1. bare, unpassivated (10-10) AlN, surface Al atom (bonded to 3 N, and to W of the adsorbate; 0.1 Å above the adsorbate-free surface's top heavy atom) beside reacted W(CO)6 (split into C6O5W (on Al and N) and O (on Al)), θ = 1.08 nm⁻²: HSE06 ΔSCF on r2SCAN+rVV10 geometries (remark: its lab check passed, but had no case like this; other products may be lower) Al 2p3/2 core-level shift with respect to the substrate line 1.19 eV